DFT results

At the DFT-PBEsol level, a neutral Pt interstitial in LaPt5 (P6/mmm) (36-atom cell, La-rich) (remark: doubtful) shows an E_f of 2.07 eV.
According to DFT (LDA), a neutral germanium-on-silicon antisite defect in tetragonal MoGeSi (No. 107) (pure-element reservoirs, 27-atom supercell) (remark: doubtful: it includes the strain energy of another functional's geometry) has an E_f of 0.47 eV.
At the PET-OMat-S (machine-learned potential) level, neutral lithium at an interstitial site in orthorhombic Ga5Al2Sb7 (No. 44) (pure-element reservoirs, 28-atom supercell) shows an E_f of -0.34 eV.
According to AM05, the neutral zirconium self-interstitial in tetragonal HfZr2TiO8 (No. 82) (pure-element reservoirs, 24-atom supercell) (remark: doubtful: it includes the strain energy of another functional's geometry) has an E_f of 1.92 eV.
According to PW91, a neutral P vacancy (site 4 of 6) in β-RuP4 (P-1) (30-atom cell, P-rich) (remark: doubtful: it includes the strain energy of another functional's geometry) has an E_f of 3.14 eV.
At the WC level, a neutral titanium-site vacancy in orthorhombic ZrTi2O (No. 65) (pure-element reservoirs, 32-atom supercell) (remark: doubtful: it includes the strain energy of another functional's geometry) shows an E_f of 2.27 eV.
According to DFT-PBE, a neutral boron-site vacancy in hexagonal K3B2Nb3O12 (No. 189) (pure-element reservoirs, 40-atom supercell) has an E_f of 10.35 eV.
According to PET-OMat-S (machine-learned potential), a neutral niobium-on-tantalum antisite defect in monoclinic HfTa2NbC4 (No. 12) (pure-element reservoirs, 32-atom supercell) has an E_f of 0.27 eV.
At the DFT-r2SCAN level, neutral boron at an interstitial site in rhombohedral Pt3NiAl4 (No. 146) (biaxial ε∥ = -0.5% in (0001) ({111} in cubic indices), 32 atoms/cell, μi from the pure elements) (remark: doubtful: it includes the strain energy of another functional's geometry) shows an E_f of 2.35 eV.
According to DFT-PBEsol, a neutral Sc vacancy in Sc4Ir7Si6 (Im-3m) (34-atom cell, from the pure elements) has an E_f of 4.56 eV.
According to DFT-PBE, a neutral cesium-site vacancy in triclinic CsSb2S4 (No. 2) (pure-element reservoirs, 28-atom supercell) has an E_f of 3.11 eV.
At the DFT-PBE level, neutral fluorine at an interstitial site in orthorhombic TaNbO5 (No. 25) (pure-element reservoirs, 28-atom supercell) (remark: doubtful: the run may have ended in a false, metastable or unconverged electronic or spin state) shows an E_f of -0.93 eV.
According to DFT-PBEsol, the neutral tellurium self-interstitial in rhombohedral Pb2SeTe (No. 166) (pure-element reservoirs, 28-atom supercell) (remark: doubtful) has an E_f of 2.03 eV.
According to DFT-PBE, the neutral cesium self-interstitial in B2 caesium hydride (32-atom supercell, Cs-rich conditions) has an E_f of 3.53 eV.
According to rev-vdW-DF2, a neutral molybdenum-site vacancy (next to 6 Te) in trigonal Mo2SeTe3 (No. 156) (pure-element reservoirs, 24-atom supercell) has an E_f of 2.93 eV.
At the PBE+D3(BJ) level, a neutral arsenic-on-indium antisite defect in CuPt-ordered InGaAs2 (pure-element reservoirs, 28-atom supercell) (remark: doubtful: it includes the strain energy of another functional's geometry) shows an E_f of 1.58 eV.